DFT results

At the GGA-PBEsol level, the band of the Si-O stretch of OH bonded to Hf and Si (one mode per cell) at the reacting site after the step O-HfCl3* + HCOOH → O-HfCl2(O2CH)* + HCl (earlier: HfCl4 binds at O-H and loses Cl as HCl) on α-cristobalite SiO2(101) with a single-silanol density of 4.9 nm⁻² (1.6 nm² cell) (remark: another conformer than in r2SCAN+rVV10; the product may have lower forms) shows a mean length of the bonds involved in the stretch of 1.688 Å.